Simulation summary

1. Zr2InN in P63/mmc, +2% biaxial strain in the (11-20) plane: DFT-r2SCAN (remark: without LO-TO splitting) highest-frequency Γ mode without LO–TO splitting 510 1/cm